First-principles data

| compound | space group | case | theory | remark | result |
|---|---|---|---|---|---|
| the third intermediate in the aqueous cleavage of the Nb-O bond of NbO(OH)2-ONbO(OH)2 (a cluster model of Nb2O5) by H2O2 (keeping its O-O bond) | - | 3 further explicit waters, etchant at 1 mol/L, a path on which the metal first binds the new group; at this point: with the bond whole and a new group other than water on the metal | ωB97M-V/SMD//B3LYP-D4 | - | WBI of the Nb–O bond to the leaving group 0.13; IAO charge on the central Nb atom 1.79 e; intrinsic atomic orbital (IAO) charge of the departing oxygen -0.79 e |
| AlN(0001), with NH2 on three in four of the top Al atoms and NH3 on the rest | - | etch step *Al + *NH2 + HCl(g) → *Al-Cl + NH3(g) (HCl turning NH2 into NH3), 1.00 nm² cell | RPBE//r²SCAN+rVV10 | not checked against measurements; a better way to the gas may need less; other bonds change too; the polar slab has an unscreened field | desorption energy E_des of the volatile product 1.02 eV |
| subsurface interstitial O under the Ir(111) surface | - | 1.7 O atoms/nm², most stable site 2.15 to 4.3 Å deep | rev-vdW-DF2 | this method missed its lab check on pure metals | energy change on absorbing O from H2O(g) and releasing H2(g) (negative if energetically favourable) 4.49 eV; relative energy vs. surface O 4.05 eV |
| hexagonal MoSi2 | - | oxygen-on-silicon substitution | HSE06 | this charge state isn't settled | shortest O–Si bond length, q = -2 1.66 Å; O dopant offset from the lattice site at q = -2 1.09 Å; shortest O–Si bond length, q = -4 1.74 Å; O dopant offset from the lattice site at q = -4 1.04 Å |
| amorphous SiO2 surface with an OH density of 4.1 nm⁻² | - | reaction O-H* + SiH3(NMe2) → O-SiH3* + HNMe2 (first ligand exchange), 1.45 nm² slab cell | ωB97M-V//r²SCAN+rVV10 with a CCSD(T) cluster correction | r2SCAN+rVV10 missed its lab check on barriers; a lower path may exist; one patch of a glass that a learned potential made | activation barrier relative to the adsorbed state 0.19 eV; transition state energy with respect to the isolated reactants -0.61 eV; reverse activation energy from the adsorbed products 0.64 eV; overall reaction barrier, maximum energy rise from any state to a subsequent state, including product desorption 0.63 eV |
| amorphous HfO2 between Ti3AlC(001) electrodes | - | added Al atom (bonded to 1 O at 1.87 Å, 1 C at 2.07 Å and 1 Al at 2.83 Å; in the electrode's outer plane) at Al on Ti's site (in the electrode's outer plane) in a stack | LAK ΔSCF on r²SCAN geometries | atoms' shifts narrowly missed their lab check; one small model of the interface; the stack's own moments are left out | XPS binding energy of Al 2p with respect to the Fermi level, calibrated to a single experimental line 73.73 eV |
| amorphous In-Ga-Zn oxide (In:Ga:Zn = 2:1:2) | - | O atom (bonded to 3 In at 2.07 to 2.13 Å), defect-free, quenched sample 4 | HSE06 on r²SCAN geometries | such values missed their lab check; a learned potential made the glass; the sign means little, as η is near 1 | ¹⁷O C_Q 5.19 MHz |
| amorphous multicomponent oxide with In, Ga and Zn cations in a mole ratio of 3:1:2 | - | O atom (bonded to 3 In and 1 Ga at 1.85 to 2.36 Å), non-defective cell, melt-quench realization 3 | r2SCAN | such values missed their lab check; a learned potential made the glass | ¹⁷O C_Q -4.04 MHz; η (EFG) 0.54 |
| clean (100) surface of TiN | - | reaction HfCp2Cl2 → C10H9Cl2Hf* + H* (by C-H scission, with the H going to the surface's N; HfCp2Cl2 = dichlorobis(cyclopentadienyl)hafnium), lateral cell area: 1.16 nm² | RPBE//r²SCAN+rVV10 | r2SCAN+rVV10 missed its lab check on barriers | activation energy from the adsorbed state 1.27 eV; TS energy relative to separated reactants 1.49 eV |
| H2O/hydroxylated β-Ga2O3(010) with terminal and bridging OH coverages of 5.8 and 5.8 nm⁻² respectively | - | coverage 0.73 × 10¹⁴ cm⁻², molecular state | RPBE-D3//r²SCAN+rVV10 | not checked against measurements | adsorption energy (negative if bound) -0.68 eV |
| RuOCp adsorbed on Ru(10-15) | - | - | RPBE//rev-vdW-DF2 | the same calculation in rev-vdW-DF2 missed its lab check | ΔE_f [Ru(s), CH4(g), H2O(g), H2(g) reference] 5.44 eV |
| isolated slab with 6 metal-atom layers built from bulk P42/nmc HfO2 in the (001) orientation | - | Miller indices referred to a 3.6 × 3.6 × 5.2 Å cell, 1 HCl adsorbed per 25 Å² surface cell on each side | r²SCAN on r²SCAN+rVV10 geometries | not checked against measurements; the film left that phase as it relaxed, and what it became depends on the search | surface excess energy per unit area relative to the parent crystal and gaseous HCl at 0 K, averaged over both sides 0.205 J m-2; E_rel w.r.t. monoclinic P21/c bulk and HCl(g) at 0 K 201.8 meV per cation; adsorption energy per HCl relative to the bare film (negative if favorable) -2.031 eV |
| wurtzite Zn0.67Mg0.33O with Sc on 4.17% of the cation sites and compensating vacancies on 2.08% of the cation sites | - | stress-free, one quasi-random Zn29Mg16Sc2O48 cell | r2SCAN | not checked against measurements | a-axis lattice constant 3.277 Å; unit-cell dimension along the c axis 5.096 Å |
| Al(CH3)Cl* → AlCl* + CH3* on Al-terminated Al3Ti(110) | - | - | rev-vdW-DF2 | - | length of the breaking Al-C bond in the transition state 2.56 Å; modulus of the imaginary harmonic frequency of the transition structure on a rigid slab 75 1/cm; net atomic Bader charges summed over the adsorbate in the transition state -0.86 e; E_ZPE(TS) − E_ZPE(IS) -0.01 eV |
| β-Si3N4(0001) with 6.0 NH2/nm² and 6.0 NH/nm² | - | band of the umbrella of CH3 bonded to C (mixed with the wag of CH2 bonded to C and N; 4 modes per cell) at the reacting site after the step N-H* + Hf(NEtMe)4 → N-Hf(NEtMe)3* + HNEtMe, lateral cell size 1.5 nm² | rev-vdW-DF2 | not checked against measurements; the product may have lower forms | IR intensity per cell with the field normal to the surface 9.1 km/mol |
| aqueous oxidation of the Si-Si bond of Si(GeH3)(SiH3)(OH)-SiH3 (a cluster model of SiGe) by peracetic acid | - | explicit solvation by 3 extra waters, 1 molar etchant, oxidation in more than one elementary step | r²SCAN-D4/SMD//B3LYP-D4 | this method missed its lab check | ΔG‡ at 25 °C (maximum rise in G from the reactants or any prior minimum) 66.4 kJ mol⁻¹; log10 k (Eyring, per bond, k in s⁻¹, 25 °C, 1 M etchant) 1.2 |
| reaction cyclo[C(CH2CH3)CH2CHCHCHCH]* → PhEt* + H* on Mo(111) | - | PhEt: ethylbenzene | RPBE//rev-vdW-DF2 | - | intrinsic activation energy of the surface step, from the adsorbed reactant 0.49 eV |
| Ne–Cs pair (neutral atoms, isolated) | - | lowest electronic state identified | scalar-relativistic r²SCAN | - | excitation energy from the lowest to the next electron configuration found at 0.9 Å 0.75 eV; excitation energy from the lowest to the next electron configuration found at 1 Å 0.78 eV; excitation energy from the lowest to the next electron configuration found at 1.1 Å 0.81 eV; excitation energy from the lowest to the next electron configuration found at 1.2 Å 0.87 eV; excitation energy from the lowest to the next electron configuration found at 1.3 Å 0.93 eV; excitation energy from the lowest to the next electron configuration found at 1.4 Å 0.98 eV |
| reaction CHF2I(g) + e⁻ → CF2I⁺(g) + H(g) + 2e⁻ | - | - | r²SCAN-D4//ωB97X-D3(BJ) | - | thermodynamic energy threshold E_thr at 0 K 12.10 eV |
| InGaZnO4 quenched into the amorphous state at 270 K ps⁻¹ | - | Ga atom (neighbours O at 1.92, 1.93, 2.01, 2.15 and 2.33 Å; H at 1.67 Å; nearest metal Ga at 2.83 Å; 1.67 Å from the defect) at an O vacancy holding one H (charge +1; as H on metal; the missing O was bonded to 1 In, 1 Ga and 2 Zn; nearest metals Ga at 1.9 Å, In at 2.2 Å, Zn at 2.3 Å, Zn at 2.5 Å and Zn at 3.6 Å) | HSE06 on r²SCAN geometries | such values missed their lab check; a learned potential made the glass; includes a lasting rearrangement of the glass | ⁷¹Ga quadrupole coupling constant (C_Q) -18.5 MHz; η (EFG) 0.33 |
| antipolar orthorhombic (Pbca) HfO2 with Al on 6.25% of the cation sites, Ti on 3.12% of the cation sites and compensating vacancies on 1.56% of the O sites | - | stress-free, one quasi-random Hf29Al2TiO63 cell | LDA | not checked against measurements | shortest lattice parameter of the pseudocubic cell 4.929 Å; second-longest pseudocubic lattice parameter 4.970 Å; longest pseudocubic lattice constant 5.144 Å |
| reaction SiH2Cl(g) + e⁻ → SiHCl⁺(g) + H(g) + 2e⁻ | - | - | r²SCAN-D4//ωB97X-D3(BJ) | not checked against measurements | thermodynamic energy threshold E_thr at 0 K 11.64 eV |
| F–Xe pair (neutral atoms, isolated) | - | lowest unrestricted SCF solution located | scalar-relativistic r²SCAN | - | number of unpaired electrons (n_α − n_β) at r = 1.8 Å 1; number of unpaired electrons (n_α − n_β) at r = 2 Å 1; number of unpaired electrons (n_α − n_β) at r = 2.2 Å 1 |
| NiSi | Pnma | Si on Ni's site paired with one Ni vacancy | r2SCAN | this method missed its lab check on diffusion in compounds; a lower path may exist | c-axis migration barrier 2.34 eV; c-axis diffusion activation energy Q, E_f + E_m, stoichiometric composition at 300 °C 5.86 eV; diffusion barrier along [001] with the lowest metastable state along the pathway as the energy zero 2.24 eV |
| CH3CHCCCH2* dissociation to CH3CCCCH2* + H* over the Ru/Si-terminated CsCl-type RuSi(110) slab | - | - | harmonic transition-state theory on RPBE//rev-vdW-DF2 | - | log10(k_f/s⁻¹) at 200 °C 1.4; log10(k_f/s⁻¹) at 300 °C 3.5; log10(k_f/s⁻¹) at 400 °C 4.9; log10 of the reverse reaction rate per site in s⁻¹ at unit coverages and 300 °C 11.0; log10 of the reaction probability per gas-surface collision at 300 °C -8.2 |
| Al in place of Zr at the 180° domain wall on (010) in polar orthorhombic (Pca21) ZrO2 | - | with the tetragonal pattern reversed and the polar layers in register, which is locally Pbca, charge -1, defect at (0, 0, 0) of the non-polar parent's cell, one defect per 54 Å² of wall | HSE06 on r²SCAN+rVV10 geometries | not checked against measurements; uncorrected for its images' field, which can attract the wall | defect–wall interaction energy, with attraction counted as positive 0.001 eV; defect energy offset between the two domains, magnitude 0.037 eV |
| 3C-SiC (F-43m) containing 3.0×10²¹ cm⁻³ of substitutional Te_C (6.25% of the C sublattice) | - | neutral dopants arranged periodically, fixed undoped r2SCAN cell, without spin-orbit interaction | TASK on r²SCAN geometries | not checked against measurements | E_F relative to the CB edge (undoped host, rigid bands, equal number of added electrons) 1.512 eV; D(E_F) for rigid bands of the pure host at matched electron density 7.5e+21 per eV per cm³ |
| 4H-SiC | - | tin-on-carbon substitution, 4H polytype, C(h) site, q = 0, defect concentration 1×10²⁰ cm⁻³ | PBEsol (partly with r²SCAN force constants) + T-matrix and Boltzmann transport | the same calculation in r2SCAN missed its lab check; from a small supercell, whose images affect the defect strongly | phonon thermal conductivity normal to the c-axis at 300 K 141 W m-1 K-1; κ_L ∥ c at 300 K 128 W m-1 K-1 |
| diamond cubic Si | Fd-3m | interstitial Co, charge +1, spin 1, about Td symmetry, nucleus: Si with 4 Si at 2.36 to 2.39 Å and 1 Co at 2.74 Å, 2.74 Å from the atom with the most spin, mean of 6 alike | PBEsol on HSE06 geometries | - | spin-up minus spin-down electron count in the atom's Voronoi cell 0.011 electrons |
| the reaction Rh(CH2CHCH2)3* + O* → Rh(CH2CHCH2)2* + CH2CH(CH2)O* on Rh(211) | - | - | optB88-vdW//rev-vdW-DF2 | the same calculation in rev-vdW-DF2 missed its lab check; a much lower path may exist; only an estimate, as no saddle converged | ΔE‡ from the separately adsorbed reactants 1.11 eV |
| amorphous Ta2O5 | - | reaction Ta-O + H2O → Ta-OH + H-O of one molecule with one Ta-O bond, at one 1.85 Å bond picked for a low transition state, with the attacked Ta bonded to 5 O, and the leaving O to 2 Ta at an angle of 134° to the bond | r²SCAN+rVV10 | this method missed its lab check on reaction energies; a learned potential made the glass; other bonds change too; the search is unsure in glasses with a metal; the attacked bond doesn't fully break | reaction energy relative to the gas-phase molecule and the pristine glass (negative = exothermic) -0.90 eV |
| 2L α-In2Se3 (tetrahedral sides outward, AbBcA/BaCcB → AbBcA/CbAaC sliding) | - | ε_biaxial = +4%, registry given bottom first, anions in caps | HSE06-D3(BJ) on r²SCAN+rVV10 geometries | not checked against measurements | shift in the vacuum electrostatic potential step, Δ(V_above − V_below) -8.0 mV; out-of-plane 2D switchable polarisation (magnitude of ΔP_z/2) 0.036 pC/m |